DFT results

Crystal & Case & Method & Remark & Result \\
\hline
Ti_In point defect close to the interface of amorphous HfO2 on amorphous In3GaZn2O8 & 0.9 Å into the amorphous In3GaZn2O8 from interface 2, at a site bonded to 6 O & HSE & one site in one model & total spin magnetic moment (q = +1) 0.00 Bohr magnetons; nearest-neighbour distance of the Ti atom (Ti–O), q = +1 1.763 angstrom; IAO charge of the Ti atom, charge state +1 1.54 e \\
a shorted capacitor of polar (Pca21) Hf0.5Zr0.5O2 (111) between Ru(0001) electrodes & 6 cation planes thick, ordered alloy, hcp Ru strained to fit the film, abrupt single-domain model, polarization counted from cubic fluorite, with Hf in place of all the outermost cations at its top interface, polarized away from the top interface, at the interface that the polarization points toward & r2SCAN+rVV10 & not checked against measurements & number of contacts per unit area between film Hf and electrode Ru atoms 13.3 per nm²; shortest Hf(film)–Ru(electrode) distance 2.99 angstrom; ⟨d⟩ of Hf(film)–Ru(electrode) contacts 3.29 angstrom \\